transition-state theory on r2SCAN+rVV10 run on Cu (111), bare, reaction [C4H11O3Si]H* + Hf(NMe2)4 → [C4H11O3Si]Hf(NMe2)3* + HNMe2 (Hf(NMe2)4 = tetrakis(dimethylamido)hafnium) at a full inhibitor layer of butyltrihydroxysilane (bound by Si(nBu)(OH)3 → SiC4H11O3* + ½ H2; 5.4 per nm²), surface cell area 1.48 nm², p = 10 Pa (remark: not checked against measurements; from a constrained structure, not a true saddle; the reference layer relaxed to a lower form; with estimated vibrations) finished: log10 of the prefactor of the reaction from the adsorbed state in s⁻¹ (250 °C) = 9.9, log10 of the rate constant of the reaction from the adsorbed state in s⁻¹ (250 °C) = -34.8
transition-state theory on r2SCAN+rVV10 run on bare Ru(0001), reaction [C4H11O3Si]* + HfCl4 → Cl* + [C4H11O3Si]HfCl3* at a full inhibitor layer of butyltrihydroxysilane (bound by Si(nBu)(OH)3 → SiC4H11O3* + ½ H2; 5.1 per nm²), less one molecule per cell,, 1.57 nm² cell, gas at 10 Pa (remark: not checked against measurements; a higher saddle may lie on the way; from a constrained structure, not a true saddle; the reference layer relaxed to a lower form; the top may be a constrained point on the way into the layer; with estimated vibrations) finished: log10 of the prefactor of the reaction from the adsorbed state in s⁻¹ (250 °C) = 12.1, log10 of the rate constant of the reaction from the adsorbed state in s⁻¹ (250 °C) = 6.0
transition-state theory on r2SCAN+rVV10 run on NH₂-functionalized α-cristobalite SiO₂(101) (4.9 groups nm⁻²), reaction N-H* + Hf(MeCp)2Me(OMe) → N-Hf(MeCp)2(OMe)* + CH4 (Hf(MeCp)2Me(OMe) = methoxo(methyl)bis(methylcyclopentadienyl)hafnium), surface cell area 1.63 nm², p = 10 Pa (remark: this method missed its lab check on sticking probabilities; the slab has a lower form; the surface is metastable, as it has a lower form; with estimated vibrations) finished: log10 of the prefactor of the reaction from the adsorbed state in s⁻¹ (250 °C) = 10.3, log10 of the rate constant of the reaction from the adsorbed state in s⁻¹ (250 °C) = -1.8